DFT results

Formula, System, Functional, Remark, Enthalpy change from reactants to products at 298 K [kJ/mol], Reaction free energy ΔG at 100 °C and 1 bar [kJ/mol], Reaction free energy ΔG at 200 °C and 1 bar [kJ/mol], Reaction free energy ΔG at 300 °C and 1 bar [kJ/mol], Reaction free energy ΔG at 400 °C and 1 bar [kJ/mol]
gas-phase reaction Ti(N(CH3)2)4 + Si(NH2)4 → Ti(NHSi(NH2)3)(N(CH3)2)3 + HN(CH3)2, second reactant: a molecular model of an amino group; surface modeled: silicon nitride, ωB97M-V//ωB97X-D3(BJ), "not checked against measurements; the new group bends back onto the metal, which a surface may not allow", -9.6, -8.2, -7.6, -6.9, -6.1